We ran r2SCAN+rVV10 on SiCl₄ on the bare (111) surface of bixbyite Y₂O₃ (coverage 0.52 per nm², intact) (remark: at best metastable, as a reacted form is lower in r2SCAN+rVV10) and found that its shortest bond from adsorbate Cl to surface Y is 3.07 Å and its maximum adsorption-induced Si–Cl bond length change is 0.019 Å.